Simulation summary

- amorphous In-Ga-Zn oxide (In:Ga:Zn = 2:3:1), Ga atom (bonded to 4 O; 3.34 Å from the defect) at interstitial H (charge -1; as a hydroxyl; nearest metals In at 2.6 Å, Ga at 2.6 Å, In at 2.7 Å, Ga at 2.8 Å and In at 2.8 Å): r2SCAN (remark: such values missed their lab check; a learned potential made the glass; metals trap two of the electrons, and in HSE06 such forms are almost never as stable as charge +1; includes a lasting rearrangement of the glass; the sign means little, as η is near 1) nuclear quadrupole coupling constant C_Q of ⁷¹Ga -11.7 MHz, quadrupolar asymmetry parameter ηQ 0.90
- am-Ga2O3, Ga atom (bonded to 3 O; to 4 O without the defect; 2.30 Å from the defect) at an O vacancy holding two H (charge +2; as one H on metal and a hydroxyl; the missing O was bonded to 3 Ga; nearest metals Ga at 1.8 Å, Ga at 1.8 Å, Ga at 2.3 Å, Ga at 2.9 Å and Ga at 3.3 Å): LAK on r2SCAN geometries (remark: such values missed their lab check; a learned potential made the glass) nuclear quadrupole coupling constant C_Q of ⁷¹Ga 58.4 MHz
- amorphous indium gallium zinc oxide with an atomic ratio of In:Ga:Zn = 1:1:2, Ga atom (bonded to 4 O; 3.00 Å from the defect) at interstitial H (charge +1; as a hydroxyl; nearest metals Zn at 2.4 Å, In at 2.6 Å, In at 2.7 Å, Zn at 2.9 Å and Zn at 3.0 Å): r2SCAN (remark: such values missed their lab check; a learned potential made the glass) nuclear quadrupole coupling constant C_Q of ⁷¹Ga -16.3 MHz, quadrupolar asymmetry parameter ηQ 0.77
- amorphous Ga-Zn-O with Ga:Zn = 2:1, Ga atom (bonded to 4 O at 1.79 to 1.88 Å) (the higher in coupling of 2 such), non-defective cell, melt-quench realization 4: r2SCAN (remark: such values missed their lab check; a learned potential made the glass) nuclear quadrupole coupling constant C_Q of ⁷¹Ga -15.1 MHz, quadrupolar asymmetry parameter ηQ 0.26
- amorphous In-Ga-O with In:Ga = 1:5, Ga atom (bonded to 4 O; 3.47 Å from the defect) at an O vacancy (charge 0; the missing O was bonded to 1 In and 2 Ga; nearest metals Ga at 1.4 Å, In at 1.7 Å, Ga at 2.6 Å, Ga at 3.5 Å and Ga at 3.5 Å): r2SCAN (remark: such values missed their lab check; a learned potential made the glass; includes a lasting rearrangement of the glass) nuclear quadrupole coupling constant C_Q of ⁷¹Ga 11.7 MHz, quadrupolar asymmetry parameter ηQ 0.76
- amorphous indium gallium zinc oxide with an atomic ratio of In:Ga:Zn = 1:3:6, Ga atom (neighbours O at 1.83, 1.85 and 1.92 Å; H at 1.58 Å; nearest metal Ga at 2.94 Å; 1.58 Å from the defect) at an O vacancy holding one H (charge -1; as H on metal; the missing O was bonded to 1 Ga and 3 Zn; nearest metals Ga at 1.8 Å, Zn at 2.0 Å, Zn at 2.0 Å, Zn at 2.6 Å and In at 3.3 Å): HSE06 on r2SCAN geometries (remark: such values missed their lab check; a learned potential made the glass; it may ionize in a larger cell; metals trap two of the electrons, and in HSE06 such forms are almost never as stable as charge +1) nuclear quadrupole coupling constant C_Q of ⁷¹Ga 11.0 MHz, quadrupolar asymmetry parameter ηQ 0.70
- amorphous Ga-Zn oxide (Ga:Zn = 1:1), Ga atom (bonded to 4 O; 3.70 Å from the defect) at an O vacancy with one H 2.4 Å away (charge -1; as H on metal; the missing O was bonded to 1 Ga and 2 Zn; the metals nearest to the vacant site are Ga at 1.4 Å, Zn at 1.6 Å, Zn at 1.7 Å, Ga at 3.3 Å and Ga at 3.4 Å): LAK on r2SCAN geometries (remark: such values missed their lab check; a learned potential made the glass; metals trap two of the electrons) nuclear quadrupole coupling constant C_Q of ⁷¹Ga -11.0 MHz
- amorphous Ga-Zn-O with Ga:Zn = 5:1, Ga atom (bonded to 4 O; to 5 O without the defect; 2.26 Å from the defect) at an O vacancy holding two H (charge +2; as one H on metal and a hydroxyl; the missing O was bonded to 3 Ga; nearest metals Ga at 1.6 Å, Ga at 2.6 Å, Ga at 3.0 Å, Ga at 3.3 Å and Ga at 3.3 Å): HSE06 on r2SCAN geometries (remark: such values missed their lab check; a learned potential made the glass; the sign means little, as η is near 1) nuclear quadrupole coupling constant C_Q of ⁷¹Ga -24.6 MHz
- amorphous indium gallium zinc oxide with an atomic ratio of In:Ga:Zn = 3:2:1, Ga atom (bonded to 4 O at 1.88 to 1.90 Å), non-defective cell, melt-quench realization 5: r2SCAN (remark: such values missed their lab check; a learned potential made the glass) nuclear quadrupole coupling constant C_Q of ⁷¹Ga 12.5 MHz, quadrupolar asymmetry parameter ηQ 0.78
- amorphous Ga-Zn-O with Ga:Zn = 1:2, Ga atom (bonded to 4 O at 1.80 to 1.92 Å), non-defective cell, melt-quench realization 3: r2SCAN (remark: such values missed their lab check; a learned potential made the glass) nuclear quadrupole coupling constant C_Q of ⁷¹Ga 18.4 MHz, quadrupolar asymmetry parameter ηQ 0.70
- amorphous indium gallium zinc oxide with an atomic ratio of In:Ga:Zn = 1:4:1, Ga atom (bonded to 4 O; 2.31 Å from the defect) at interstitial H (charge +1; as a hydroxyl; nearest metals Ga at 2.3 Å, Zn at 2.3 Å, Ga at 2.4 Å, Ga at 2.5 Å and In at 2.8 Å): r2SCAN (remark: such values missed their lab check; a learned potential made the glass) nuclear quadrupole coupling constant C_Q of ⁷¹Ga -14.5 MHz, quadrupolar asymmetry parameter ηQ 0.64
- amorphous In-Ga-Zn oxide (In:Ga:Zn = 1:2:1), Ga atom (bonded to 4 O; 2.60 Å from the defect) at an O vacancy holding two H (charge 0; as two H on metals; the missing O was bonded to 2 Ga and 1 Zn; nearest metals Zn at 1.7 Å, Ga at 1.9 Å, Ga at 2.1 Å, Ga at 3.1 Å and Zn at 3.3 Å): LAK on r2SCAN geometries (remark: such values missed their lab check; a learned potential made the glass) nuclear quadrupole coupling constant C_Q of ⁷¹Ga -18.8 MHz
- amorphous In-Ga-O with In:Ga = 1:1, Ga atom (bonded to 4 O at 1.80 to 1.87 Å), non-defective cell, melt-quench realization 7: HSE06 on r2SCAN geometries (remark: such values missed their lab check; a learned potential made the glass) nuclear quadrupole coupling constant C_Q of ⁷¹Ga -20.0 MHz
- amorphous indium gallium zinc oxide with an atomic ratio of In:Ga:Zn = 5:1:3, Ga atom (bonded to 4 O; 2.71 Å from the defect) at interstitial H (charge -1; as a hydroxyl; nearest metals In at 2.5 Å, In at 2.6 Å, In at 2.6 Å, Ga at 2.7 Å and Zn at 3.0 Å): HSE06 on r2SCAN geometries (remark: such values missed their lab check; a learned potential made the glass; it may ionize in a larger cell; metals trap two of the electrons, and in HSE06 such forms are almost never as stable as charge +1) nuclear quadrupole coupling constant C_Q of ⁷¹Ga 12.5 MHz
- amorphous In-Ga-O with In:Ga = 3:1, Ga atom (bonded to 5 O; 2.40 Å from the defect) at an O vacancy holding two H (charge +2; as one H on metal and a hydroxyl; the missing O was bonded to 3 In and 1 Ga; nearest metals Ga at 2.0 Å, In at 2.1 Å, In at 2.2 Å, In at 2.4 Å and In at 3.6 Å): HSE06 on r2SCAN geometries (remark: such values missed their lab check; a learned potential made the glass) nuclear quadrupole coupling constant C_Q of ⁷¹Ga 11.9 MHz
- amorphous In-Ga oxide (In:Ga = 1:2), Ga atom (bonded to 4 O; 2.84 Å from the defect) at an O vacancy (charge +2; the missing O was bonded to 1 In and 2 Ga; nearest metals Ga at 2.1 Å, Ga at 2.4 Å, Ga at 2.8 Å, In at 3.2 Å and Ga at 3.4 Å): HSE06 on r2SCAN geometries (remark: such values missed their lab check; a learned potential made the glass; includes a lasting rearrangement of the glass) nuclear quadrupole coupling constant C_Q of ⁷¹Ga 14.8 MHz